Q: What does DFT (LDA) give for trigonal NbSiC2 [P3m1]?
A: The density of states within about 0.2 eV of the Fermi energy is 0.259 states/eV per atom.

Task: estimate the vdW-DF-C09 result for orthorhombic NiPtCoFe [Pmm2].
Answer: density of states within about 0.2 eV of the Fermi energy 1.036 states/eV per atom, average electron speed at the Fermi level 2.765 10⁵ m/s, spin polarisation in the vicinity of the Fermi level -59.71 % and maximum atom-resolved spin moment 2.717 μ_B